Simulation summary

DFT-r2SCAN run on Ni2Al3 in P-3m1, O at a vacancy of Ni near Ni on Al's site, replacing one 2d Al atom (remark: another form has nearly the same energy) finished: O offset from the closest perfect-lattice Ni site = 1.15 angstrom